First-principles data

rev-vdW-DF2 predicts that splitting of chemisorbed HCl into chlorine and hydrogen adatoms on Ru(0001) pre-covered by chlorine at 6.9 atoms/nm² (1.02 nm² cell) (remark: this method missed its lab check on clean surfaces' barriers; any barrier to entering the layer is left out; the saddle is mainly another motion than the bond's breaking) has an energy of the transition state relative to the gas-phase reactant of 0.07 eV.
HSE06-D3(BJ)//r²SCAN+rVV10 with a ωB97M-V cluster correction predicts that the reaction N-SiBr3* + NH3 → N-SiBr2(NH2)* + HBr (co-reactant's ligand exchange; following N-H* + SiBr4 → N-SiBr3* + HBr; the grafted Si is bonded to one NH of the surface) on β-Si3N4(0001) terminated with 6.0 NH2 and 6.0 NH groups per nm² (1.50 nm² cell) (remark: r2SCAN+rVV10 missed its lab check on barriers) has an activation barrier (from the adsorbed state) of 0.52 eV, a transition-state energy (relative to the separated reactants) of 0.15 eV, a reverse barrier (from an intermediate) of 0.37 eV and an overall barrier (largest rise from any state to a later one, desorption included) of 0.63 eV.
transition-state theory on RPBE with r²SCAN+rVV10's prefactor gives a single germanium adatom on bare WC(0001) ending in W (remark: the same calculation in r2SCAN+rVV10 missed its lab check on barriers) a rate per path of hopping in the easiest direction (25 °C) of 5.2e+06 s⁻¹, a rate per path of hopping in the easiest direction (100 °C) of 7.2e+07 s⁻¹, a rate per path of hopping in the easiest direction (250 °C) of 1.4e+09 s⁻¹ and a rate per path of hopping in the easiest direction (400 °C) of 7.5e+09 s⁻¹.
DFT-r2SCAN predicts that a-InSiO_x (In:Si = 14:1) (remark: a learned potential made the glass; this method missed its lab check) has a density of 6.66 g/cm³.
HSE06 ΔSCF on r²SCAN geometries predicts that a Ga atom (with a share of the trapped electrons; neighbours O at 1.89, 1.90 and 2.06 Å; nearest metal Zn at 2.42 Å; 3.33 Å from the defect) at interstitial H (charge -1; as a hydroxyl; nearest metals Ga at 2.4 Å, Zn at 2.4 Å, Zn at 2.8 Å, Zn at 3.0 Å and Zn at 3.1 Å) in a-Ga-Zn-O (cation ratio Ga:Zn = 1:5) (remark: not checked against measurements; a learned potential made the glass; metals trap two of the electrons, and in HSE06 such forms are almost never as stable as charge +1; includes a lasting rearrangement of the glass; without the cell's charged background, about 0.2 eV higher per unit of positive charge) has a core-level Ga 2p binding-energy shift (relative to its element's mean in the defect-free film) of -0.47 eV.
B3LYP-D4/C-PCM with no outer waters gives aqueous [Ce(C6H6O7)(H2O)6]⁺ (capped square antiprismatic, doublet, ligand bound by 1 alcohol OH and 2 carboxyl O, protonated at carboxyl O and coordinated alcohol O; ligand, in any protonation state: citrate) a O-H bond length of the most positive H of 0.978 Å, a zero-point energy of 712.7 kJ/mol and a coordination number of Ce of 9.
DFT-r2SCAN predicts that the fluorine-zirconium pair (F_O–Zr_Hf) in orthorhombic HfO2 (Pca2_1) (in its lowest form at each charge) (remark: not checked against measurements) has a relaxation volume (charge 0) of 3.6 Å³.
r²SCAN+rVV10 on r²SCAN geometries gives a-SiOₓ, x = 1.75, with a single Co interstitial (charge -1, Fermi level at mid-gap, mean over cells' lowest sites) (remark: not checked against measurements; the glass is a bond-switching model) a solution energy (against bulk Co) of 3.90 eV and a solution energy (against a free Co atom) of -0.99 eV.
DFT-r2SCAN gives interstitial O next to interstitial O in beta-Ga2O3 (C2/m) (charge 0, at a 3-fold site of O, C1 but nearly Cs symmetry, local vibrational mode: the 2nd highest of 2, mainly a stretch of O-O) (remark: its lab check passed, but had no case like this) an isotope shift of the harmonic wavenumber (¹⁸O in place of ¹⁶O at both of the defect's O) of -23.3 cm-1 and an isotope shift of the harmonic wavenumber (¹⁸O in place of ¹⁶O at an O 1.47 Å from the defect's O) of -30.0 cm-1.
r²SCAN-D4/SMD//B3LYP-D4 predicts that the aqueous cleavage of the Si-C bond of Si(OH)3-C2H5 (a cluster model of a low-k film, as made or after a plasma) by HF2⁻ (3 further explicit waters, etchant at 1 mol/L, associative path) (remark: this method missed its lab check) has a Gibbs energy barrier at 25 °C (largest rise from the reactants or any minimum reached first) of 143.6 kJ/mol and a log10 of the Eyring rate per bond in s⁻¹ (25 °C, 1 mol/L of etchant) of -12.4.
RPBE//rev-vdW-DF2 predicts that CH3* on C6H6-precovered Mo(321), 1.2 C6H6 nm⁻² (1.67 nm² cell) (remark: the same calculation in rev-vdW-DF2 missed its lab check on clean surfaces) has an adsorption energy (negative if bound) of -2.27 eV.
r²SCAN+rVV10 predicts that a shorted capacitor of wurtzite ZnO (0001) between N-ended WN(0001) electrodes (8 cation planes thick, NiAs-type WN strained to fit the film, abrupt single-domain model, planes counted from the interface that the polarization points away from) (remark: not checked against measurements; an electrode reconstructed) has a density of states at the Fermi level in cation plane 1 of 0.013 per eV per cation, a density of states at the Fermi level in cation plane 2 of 0.00073 per eV per cation, a density of states at the Fermi level in cation plane 3 of 0.00016 per eV per cation, a density of states at the Fermi level in cation plane 4 of 0.00012 per eV per cation, a density of states at the Fermi level in cation plane 5 of 0.00040 per eV per cation and a density of states at the Fermi level in cation plane 6 of 0.0017 per eV per cation.